Q: What does r²SCAN shifted to the HSE06 gap give for Ti₂Ru₃Sb₂ in R3m?
A: The refractive index at 589 nm (E ⊥ c) is 6.84 and the n (E ∥ c, λ = 589 nm) is 6.66.

Q: What does DFT (r2SCAN) give for YbAs in Fm-3m?
A: The ratio of absorption cross-section to particle volume for a small sphere suspended in water at wavelengths of 400 to 700 nm is 22 μm²/μm³ and the ratio of absorption cross-section to particle volume for a small sphere suspended in water at wavelengths of 700 to 1350 nm is 16 μm²/μm³.